Calculated properties

Q: What does PBEsol give for Pt4Ge in Cmmm (wavelength: 800, thickness: 10)?
A: The minimum ħω_p over polarizations is 6.13 eV, the intermediate principal plasma energy normalized to the largest is 0.95, the R at 800 nm is 67 %, the −ε_1/ε_2 at 800 nm is 0.53, the CIE L* is 79 and the CIELAB a* is 4.

Q: What does PBEsol give for HfRh2Pd in P4/mmm (wavelength: 633, thickness: 10)?
A: The minimum ħω_p over polarizations is 5.17 eV, the intermediate principal plasma energy normalized to the largest is 1, the R at 633 nm is 43 %, the −ε_1/ε_2 at 633 nm is 0.00, the CIE L* is 75 and the CIELAB a* is -2.

Task: estimate the r²SCAN result for LuRh3 intermetallic in Pm-3m.
Answer: minimum ħω_p over polarizations 5.86 eV, solar absorptivity of a planar surface 27 %, −ε_1/ε_2 at 633 nm 0.91, R at 633 nm 75 % and visible light transmission (VLT) at 10 nm film thickness 20 %

Task: estimate the r2SCAN+rVV10 result for KNi2Se2 (potassium nickel selenide) in I4/mmm.
Answer: minimum ħω_p over polarizations 1.83 eV, solar absorptivity of a planar surface 67 %, −ε_1/ε_2 at 633 nm 0.00 and R at 633 nm 25 %

Q: What does PBEsol give for SrPtAs (strontium platinum arsenide) in P6_3/mmc (wavelength: 633, thickness: 10)?
A: The minimum ħω_p over polarizations is 1.62 eV, the transparency bandwidth above the lowest plasmon energy is 0.00 eV, the R at 633 nm is 61 %, the −ε_1/ε_2 at 633 nm is 0.89, the CIE L* is 75 and the CIELAB a* is 9.

Q: What does r²SCAN give for BaAl6Ge2 (barium aluminum germanide) in P4/mmm (wavelength: 354, thickness: 10)?
A: The minimum ħω_p over polarizations is 3.38 eV, the R at 354 nm is 76 %, the −ε_1/ε_2 at 354 nm is 1.15, the CIE L* is 82, the CIELAB a* is 5 and the b* (yellowness/blueness) is -4.

Q: What does r2SCAN+rVV10 give for 3R-TaSe2 in R3m?
A: The minimum ħω_p over polarizations is 1.20 eV, the solar absorptivity of a planar surface is 70 %, the −ε_1/ε_2 at 633 nm is 0.00 and the R at 633 nm is 30 %.

Q: What does r2SCAN+rVV10 give for tetragonal HgO?
A: The minimum ħω_p over polarizations is 2.11 eV, the solar absorptivity of a planar surface is 71 %, the −ε_1/ε_2 at 633 nm is 0.00, the R at 633 nm is 30 %, the visible light transmission (VLT) at 10 nm film thickness is 52 % and the difference in %R between polarizations (λ = 633 nm) is 1 points.

Q: What does r²SCAN give for K2Ba2Pt intermetallic in P-3m1 (wavelength: 633, thickness: 10)?
A: The minimum ħω_p over polarizations is 2.71 eV, the transparency bandwidth above the lowest plasmon energy is 0.00 eV, the R at 633 nm is 50 %, the −ε_1/ε_2 at 633 nm is 0.75, the CIE L* is 72 and the CIELAB a* is -2.

Task: estimate the PBEsol result for CdSn5P4 (cadmium tin phosphide) in I4/m (wavelength: 532, thickness: 10).
Answer: minimum ħω_p over polarizations 5.06 eV, R at 532 nm 75 %, −ε_1/ε_2 at 532 nm 0.81, CIE L* 89, CIELAB a* -1 and b* (yellowness/blueness) -1

Q: What does r²SCAN give for Pb3Ti2Br4 in P-3m1?
A: The minimum ħω_p over polarizations is 0.26 eV, the solar absorptivity of a planar surface is 41 %, the −ε_1/ε_2 at 633 nm is 0.31, the R at 633 nm is 58 % and the visible light transmission (VLT) at 10 nm film thickness is 33 %.

Q: What does PBEsol give for PtGaSi (platinum gallium silicide) in F-43m (wavelength: 633, thickness: 10)?
A: The minimum ħω_p over polarizations is 7.10 eV, the R at 633 nm is 53 %, the −ε_1/ε_2 at 633 nm is 0.36, the CIE L* is 76, the CIELAB a* is 1 and the b* (yellowness/blueness) is 6.

Task: estimate the PBEsol result for Zr4CN3 in R-3m (wavelength: 800, thickness: 10).
Answer: minimum ħω_p over polarizations 6.12 eV, intermediate principal plasma energy normalized to the largest 1, R at 800 nm 93 %, −ε_1/ε_2 at 800 nm 6.28, CIE L* 77 and CIELAB a* 13

Task: estimate the r2SCAN+rVV10 result for YCCl in C2/m.
Answer: minimum ħω_p over polarizations 0.38 eV, solar absorptivity of a planar surface 52 %, −ε_1/ε_2 at 633 nm 0.00 and R at 633 nm 37 %

Q: What does PBEsol give for Heusler LiPd2Ga in Fm-3m (wavelength: 633, thickness: 10)?
A: The minimum ħω_p over polarizations is 6.81 eV, the intermediate principal plasma energy normalized to the largest is 1, the R at 633 nm is 63 %, the −ε_1/ε_2 at 633 nm is 0.77, the CIE L* is 79 and the CIELAB a* is 4.

Q: What does PBEsol give for SrIn4 intermetallic in I4/mmm (wavelength: 633, thickness: 10)?
A: The minimum ħω_p over polarizations is 2.74 eV, the intermediate principal plasma energy normalized to the largest is 1, the R at 633 nm is 62 %, the −ε_1/ε_2 at 633 nm is 0.07, the CIE L* is 85 and the CIELAB a* is -2.

Q: What does r2SCAN+rVV10 give for Hg3B2F7 in R-3m?
A: The minimum ħω_p over polarizations is 0.45 eV, the solar absorptivity of a planar surface is 65 %, the −ε_1/ε_2 at 633 nm is 0.88 and the R at 633 nm is 45 %.

Task: estimate the r²SCAN result for Rh5Zn2Ga37 intermetallic in P422 (wavelength: 633, thickness: 10).
Answer: minimum ħω_p over polarizations 3.01 eV, intermediate principal plasma energy normalized to the largest 1, R at 633 nm 70 %, −ε_1/ε_2 at 633 nm 0.43, CIE L* 87 and CIELAB a* 0.00

Task: estimate the r2SCAN+rVV10 result for InSn5Ta2S4 (indium tin tantalum sulfide) in P-6m2.
Answer: minimum ħω_p over polarizations 2.09 eV, solar absorptivity of a planar surface 31 %, −ε_1/ε_2 at 633 nm 0.66, R at 633 nm 71 %, visible light transmission (VLT) at 10 nm film thickness 22 % and difference in %R between polarizations (λ = 633 nm) 14 points

Q: What does r²SCAN give for Na2Sr2Hg intermetallic in I4/mmm?
A: The minimum ħω_p over polarizations is 3.32 eV, the solar absorptivity of a planar surface is 25 %, the −ε_1/ε_2 at 633 nm is 2.34, the R at 633 nm is 79 %, the visible light transmission (VLT) at 10 nm film thickness is 65 % and the difference in %R between polarizations (λ = 633 nm) is 2 points.

Q: What does r2SCAN+rVV10 give for Na3MgP in P4/nmm?
A: The minimum ħω_p over polarizations is 1.09 eV, the solar absorptivity of a planar surface is 50 %, the −ε_1/ε_2 at 633 nm is 1.35, the R at 633 nm is 39 %, the visible light transmission (VLT) at 10 nm film thickness is 78 % and the difference in %R between polarizations (λ = 633 nm) is 66 points.

Task: estimate the r²SCAN result for UB2C in R-3m (wavelength: 633, thickness: 10).
Answer: minimum ħω_p over polarizations 1.76 eV, intermediate principal plasma energy normalized to the largest 1, R at 633 nm 48 %, −ε_1/ε_2 at 633 nm 0.00, CIE L* 73 and CIELAB a* 2

Task: estimate the r²SCAN result for Zr3Pt intermetallic in Pm-3n (wavelength: 633, thickness: 10).
Answer: minimum ħω_p over polarizations 4.09 eV, R at 633 nm 65 %, −ε_1/ε_2 at 633 nm 0.24, CIE L* 85, CIELAB a* -1 and b* (yellowness/blueness) 0.00

Task: estimate the PBEsol result for CaMg3B4 (calcium magnesium boride) in P-6m2 (wavelength: 633, thickness: 10).
Answer: minimum ħω_p over polarizations 1.43 eV, intermediate principal plasma energy normalized to the largest 1, transparency bandwidth above the lowest plasmon energy 0.00 eV, R at 633 nm 66 %, −ε_1/ε_2 at 633 nm 0.00 and CIE L* 82